DFT results

Q: What does DFT-r2SCAN give for Co2GdSi2 in I4/mmm?
A: The average partial charge on gadolinium by Bader partitioning is 1.56 e, the average partial charge on cobalt by Bader partitioning is -0.61 e and the average partial charge on silicon by Bader partitioning is -0.18 e.

Q: What does DFT-r2SCAN give for Pt3Co2V3 in Pmmm?
A: The ω_p is 2.97 eV, the root-mean-square Fermi velocity is 2.52 ×10⁵ m/s, the electrical resistivity times electron MFP is 15.7 ×10⁻¹⁶ Ω m², the minimum plasma energy ħω_p is 2.91 eV, the max. plasma freq. is 3.01 eV and the resistivity–mean free path product along the best axis is 15.4 ×10⁻¹⁶ Ω m².

Q: What does DFT-r2SCAN give for ZrThSr2N4 in P2/m?
A: The cell volume per atom is 16.4 Å³/atom.

Task: estimate the r2SCAN shifted to the HSE06 gap result for Y4Ba3O9 in R32.
Answer: direct absorption edge (α = 1 μm⁻¹) 4.96 eV, computed absorption onset relative to the band gap 0.16 eV, direct absorption edge (α = 10 μm⁻¹) 5.15 eV, direct absorption coefficient at 589 nm 0.00 per μm and η_max of an ideal 0.5 μm thick solar cell (direct transitions only) 0.0 %

Q: What does DFT-r2SCAN give for Y3RuAl3Si2 in P-62m?
A: The cell volume per atom is 19.4 Å³/atom.

Task: estimate the DFT-r2SCAN result for La2Ir3Sb4 in Pnma.
Answer: E_form -0.86 eV atom⁻¹

Task: estimate the DFT-r2SCAN result for ZnIrTi in P-3m1.
Answer: closest Ti–Ir contact distance 2.58 angstrom and first-neighbor distance r(Zn–Zn) 2.65 angstrom

Task: estimate the DFT-r2SCAN result for Pd2NbTi3 in P4/mmm.
Answer: average partial charge on titanium by Bader partitioning 1.17 e, average partial charge on niobium by Bader partitioning -0.66 e and average partial charge on palladium by Bader partitioning -1.43 e